Simulation summary

Within HISS, the (110) surface of SrHN (space group I4mm) (10.6 Å thick film) is found to have a theoretical lowest direct bandgap of 2.315 eV.

Within GGA-PBEsol, the (010) surface of Sr4Ca3Au2 (space group C2/m) (8.3 Å film) is found to have an average DOS within approximately ±0.2 eV of the Fermi level of 0.933 states/eV per atom.

Substitutional As on the P site (As_{P}) (4-fold site) in Sr2Cu4GeP3 (space group P-4m2) (1 out of 12) was studied in r²SCAN, where its average DOS within approximately ±0.4 eV of the Fermi level equals 0.291 states/eV per atom.

A neutral H interstitial in Ge2Sb4STe7 (space group Cm) (42-atom cell) was studied in HSE, where its theoretical maximum gap around the Fermi energy equals 0.277 eV and its theoretical energy separation between the highest filled and lowest empty states equals 0.000 eV.

Within HSE, the (11-20) surface of LaYBiTe (space group R3m) (4.5 Å film) (remark: doubtful: it includes the strain energy of another functional's geometry) is found to have a surface energy of 0.7 J/m^2.

Ni2CuAuTe8 (space group C2/m) was studied in DFT-LDA (remark: doubtful: it includes the strain energy of another functional's geometry), where its E_f equals 0.0 eV atom⁻¹.

The (100) surface of TaSn2 (space group Fddd) (5.6 Å thick film) was studied in HSE, where its theoretical bandgap equals 0.0 eV.

Substitutional Sr on the Na site (Sr_{Na}) in NaLi2CrO4 (space group I-42m) (1 out of 4) was studied in AM05 (remark: doubtful: it includes the strain energy of another functional's geometry), where its energy of substitution equals -2.1 eV.

A neutral N interstitial (N_{i}) in Pd4GaAl3 (space group R3) (32-atom supercell) was studied in WC, where its average DOS within approximately ±0.4 eV of the Fermi level equals 0.237 states/eV per atom.

Sc5SiSe4 (space group I4/m) was studied in MS1 (remark: doubtful: it includes the strain energy of another functional's geometry), where its E_f equals -1.5 eV atom⁻¹.

Within GAM, Nb3CoRh2 (space group C2/m) (remark: doubtful: it includes the strain energy of another functional's geometry) is found to have a ΔE_mix vs. P2/m NbRh and P2/m NbCo of 23.89 meV per atom.

The (110) surface of Y4TaN5 (space group I4) (10.5 Å thick film) was studied in HSEsol, where its E_vac − E_F equals 2.5 eV.